DFT results

At the r2SCAN meta-GGA level, P_Ti at the coincidence-site interface between C54 TiSi$_{2}$(001) and bcc-Ta(110) (substituting on the most open Ti site, one solute atom per 1.18 nm², matched at 6:15 surface cells, rotated by 10.7°, Ta strained by 1.6% and 0.2%, with a the shortest axis and c the longest) (remark: not checked against measurements; an idealized interface, with no sites tried inside the Ta) shows an energy of the segregated solute minus that of the solute on a substitutional site in bulk TiSi$_{2}$ of -3.48 eV.
At the r2SCAN+rVV10 level, the C54 TiSi$_{2}$(001)/bilayer-graphene coincidence interface with P at a substitutional Ti site (substituting for Ti 1.6 Å from the interface plane, one solute atom per 0.59 nm², matched at 1:4 surface cells, rotated by 0.1°, graphene strained by -2.8% and -3.4%, with a the shortest axis and c the longest) (remark: not checked against measurements; an idealized interface, with no sites tried inside the graphene; the solute relaxes over 1 Å off that site) shows an energy of the segregated solute minus that of the solute on a substitutional site in bulk TiSi$_{2}$ of -3.20 eV.
At the r2SCAN meta-GGA level, P-for-Ti substitutional defect at the coincidence heterointerface between C54 TiSi$_{2}$(001) and Ta-terminated WC-type TaN(0001) (one solute atom per 1.38 nm², matched at 7:19 surface cells, rotated by 4.2°, TaN strained by -1.2% and -1.8%, with a the shortest axis and c the longest) (remark: not checked against measurements; an idealized interface, with no sites tried inside the TaN; the host has moments that may be an artifact) shows a segregation energy at the most stable site, relative to a substitutional site in bulk TiSi$_{2}$ (negative = favorable segregation) of -3.64 eV.
At the r2SCAN meta-GGA level, Ru substituting for Ti at the coincidence interface of C54 TiSi2(001) with Ti-terminated TiN(111) (substituting on the most compressed Ti site, one solute atom per 1.38 nm², matched at 7:19 surface cells, rotated by 4.2°, TiN strained by -3.1% and -3.6%, with a the shortest axis and c the longest) (remark: not checked against measurements; an idealized interface, with no sites tried inside the TiN; may not be fully relaxed; the host has moments that may be an artifact; the interface was relaxed in a higher electronic state) shows an energy of the segregated solute minus that of the solute on a substitutional site in bulk TiSi$_{2}$ of -0.31 eV.
According to r2SCAN meta-GGA, TiSi$_{2}$ (Strukturbericht C54), (113) twin boundary, Ta on Ti site (substituting on the most compressed Ti site, one solute atom per 0.72 nm², with a the shortest axis and c the longest) (remark: not checked against measurements) has an energy of the segregated solute minus that of the solute on a substitutional site in bulk TiSi$_{2}$ of 0.17 eV.
At the r2SCAN meta-GGA level, Al substituting for Si at the coherent interface of C54 TiSi2(001) with O-terminated α-quartz SiO2(0001) (substituting on the most compressed Si site, one solute atom per 0.59 nm², matched at 1:1 surface cells, rotated by 0.1°, SiO2 strained by -2.9% and -3.4%, with a the shortest axis and c the longest) (remark: not checked against measurements; an idealized interface, with no sites tried inside the SiO2) shows an energy of the segregated solute minus that of the solute on a substitutional site in bulk TiSi$_{2}$ of -1.35 eV.